Within r²SCAN+U, K3CaCe2O6 (space group C2/m) is found to have a bulk elastic modulus of 77 GPa.
Al<sub>3</sub>Ni<sub>2</sub>PdY<sub>3</sub> (space group P-62m, no. 189) was studied in r2SCAN, where its bulk elastic modulus equals 99 GPa.